Calculated properties

We ran HSE on Rb$_2$AgZnF$_6$ (I4/mmm) and found that its calculated band gap is 2.2 eV.

When Se (Pbam) is calculated with r2SCAN+rVV10, the calculated band gap is 0.0 eV. Experiment gives Se (P3121) a band gap of 1.74 eV.

When C16H12BrN3S (P-1) is calculated with r2SCAN+rVV10, the calculated band gap is 1.1 eV.

We ran HSE on NaGdTeS (R3m) and found that its calculated band gap is 1.9 eV.

We ran HSE on FeNiP$_4$ (P2/m) and found that its calculated band gap is 0.0 eV.

When Sr$_2$AgNpO$_6$ (C2/m) is calculated with HSE, the calculated band gap is 1.5 eV.

We ran r²SCAN on K$_2$AcRhO$_5$ (Immm) and found that its calculated band gap is 0.0 eV.

We ran HSE on KNaThBr$_6$ (P$\bar{3}$1c) and found that its calculated band gap is 5.7 eV.